Relaxed structures from a DFT study of W on Mo's site next to a vacancy of S in MoS2 (P63/mmc); 2H polytype, at the measured lattice

They can include metastable forms, forms that only their symmetry keeps from distorting, and reference structures, such as a clean host or a free molecule. Many lattices were held, and may come from another functional. Learned potentials proposed many of the starting structures, and made any amorphous part.

A supercell with the defect (39 Mo, 79 S and 1 W atoms), relaxed in r2SCAN:
119
Lattice="12.676 0 0 1.5845 -2.7444 -12.324 1.5845 13.7222 0" pbc="T T T"
S 6.316 -1.81 -10.795
S 9.524 -1.81 -10.794
S 3.122 -1.748 -10.783
S 12.715 -1.749 -10.782
S 4.679 0.911 -10.792
S 7.92 0.914 -10.814
S 11.159 0.912 -10.791
S 3.122 3.587 -10.794
S 12.715 3.587 -10.792
S 6.328 3.654 -10.824
S 9.512 3.656 -10.823
S 4.74 6.392 -10.821
S 7.919 6.41 -10.824
S 11.099 6.395 -10.818
S 14.256 6.376 -10.804
S 3.163 9.153 -10.815
S 6.325 9.167 -10.816
S 9.506 9.161 -10.81
S 12.682 9.161 -10.811
Mo 7.919 -0.906 -9.252
Mo 6.324 1.834 -9.263
Mo 9.514 1.835 -9.263
Mo 4.742 4.557 -9.266
Mo 7.918 4.575 -9.273
Mo 11.097 4.559 -9.265
Mo 3.164 7.312 -9.264
Mo 6.328 7.321 -9.27
Mo 9.507 7.318 -9.268
Mo 12.677 7.317 -9.262
Mo 4.738 10.077 -9.259
Mo 7.913 10.07 -9.257
Mo 11.096 10.071 -9.255
Mo 14.269 10.076 -9.256
W 1.581 -0.851 -9.192
Mo 4.727 -0.89 -9.23
Mo 11.111 -0.89 -9.229
Mo 3.117 1.794 -9.21
Mo 12.721 1.794 -9.208
Mo 14.257 4.539 -9.239
S 4.74 0.943 -7.68
S 7.919 0.929 -7.708
S 11.098 0.943 -7.679
S 3.175 3.632 -7.684
S 12.664 3.633 -7.683
S 6.335 3.663 -7.716
S 9.503 3.664 -7.716
S 4.75 6.395 -7.715
S 7.917 6.406 -7.718
S 11.09 6.398 -7.713
S 14.258 6.397 -7.705
S 3.166 9.145 -7.709
S 9.504 9.148 -7.709
S 6.325 9.15 -7.71
S 12.682 9.151 -7.706
S 4.724 11.899 -7.672
S 7.916 11.899 -7.697
S 11.091 11.9 -7.695
S 14.284 11.9 -7.672
S 1.582 0.92 -7.628
S 1.583 -0.917 -4.632
S 4.753 -0.916 -4.633
S 7.922 -0.917 -4.634
S 11.09 -0.917 -4.633
S 3.169 1.827 -4.633
S 6.337 1.827 -4.633
S 9.505 1.827 -4.635
S 12.675 1.825 -4.636
S 1.585 4.572 -4.639
S 4.754 4.572 -4.635
S 7.921 4.571 -4.636
S 11.089 4.572 -4.64
S 3.169 7.317 -4.636
S 6.337 7.317 -4.636
S 9.506 7.316 -4.637
S 12.675 7.317 -4.638
S 4.752 10.062 -4.634
S 7.922 10.061 -4.635
S 11.091 10.062 -4.635
S 14.26 10.061 -4.634
Mo 1.583 0.914 -3.079
Mo 4.753 0.913 -3.077
Mo 7.922 0.913 -3.078
Mo 11.091 0.914 -3.079
Mo 3.167 3.658 -3.081
Mo 6.337 3.657 -3.079
Mo 9.507 3.658 -3.081
Mo 12.675 3.658 -3.087
Mo 1.583 6.401 -3.082
Mo 4.753 6.402 -3.08
Mo 7.922 6.402 -3.081
Mo 11.091 6.401 -3.083
Mo 3.168 9.146 -3.079
Mo 6.337 9.146 -3.08
Mo 9.507 9.146 -3.081
Mo 12.675 9.145 -3.08
Mo 4.752 11.891 -3.078
Mo 7.922 11.891 -3.079
Mo 11.091 11.891 -3.078
Mo 14.259 11.891 -3.078
S 3.166 1.83 -1.524
S 6.337 1.829 -1.523
S 9.507 1.83 -1.524
S 12.675 1.834 -1.526
S 1.579 4.571 -1.528
S 4.751 4.572 -1.525
S 7.924 4.572 -1.526
S 11.095 4.57 -1.528
S 3.166 7.315 -1.526
S 6.337 7.317 -1.527
S 9.508 7.315 -1.527
S 12.675 7.314 -1.527
S 1.583 10.06 -1.525
S 4.752 10.06 -1.525
S 7.922 10.06 -1.526
S 11.091 10.06 -1.525
S 3.167 12.808 -1.523
S 6.337 12.806 -1.523
S 9.506 12.806 -1.523
S 12.675 12.808 -1.523
